Calculated properties

Q: What does MS0 give for MoGe<sub>2</sub>(0001) (space group P6<sub>2</sub>22, hexagonal) (9.0 Å film)?
A: The electron work function is 4.28 eV.

Task: estimate the HSE result for TiNb<sub>2</sub>Si<sub>2</sub>(101) (space group P4/mbm, tetragonal) (9.2 Å film).
Answer: electron work function 3.73 eV

Task: estimate the WC result for K<sub>3</sub>WS<sub>4</sub>(001) (space group I-43m, cubic) (15.2 Å film).
Answer: electron work function 3.07 eV

Task: estimate the DFT-LDA result for rutile-type IrO<sub>2</sub>(101) (12.9 Å film).
Answer: electron work function 5.62 eV

Q: What does DFT-LDA give for Zr<sub>3</sub>Ni(110) (space group Cmcm, orthorhombic) (12.3 Å film)?
A: The electron work function is 3.67 eV.

Task: estimate the HSE12s result for the (100) surface of Zr6PdIn (space group I4/mmm) (6.6 Å film).
Answer: electron work function 3.81 eV

Task: estimate the r²SCAN result for PdCuGa(100) (space group I4mm, tetragonal) (6.2 Å film).
Answer: electron work function 4.43 eV

Task: estimate the HSEsol result for Ir<sub>2</sub>Si(100) (space group Pnma, orthorhombic) (10.5 Å film).
Answer: electron work function 4.97 eV